Sn2CdBi2 [I4/mmm] by PET-OMat-S (machine-learned potential) → atomic volume 31.0 Å3/atom
LN-type zinc metatitanate, [0001] axis strained uniaxially by +2.4% by PET-OMAD-S (machine-learned potential) → strain energy Es 3.420 meV atom⁻¹, uniaxial tensile stress (negative in compression) 4.449 GPa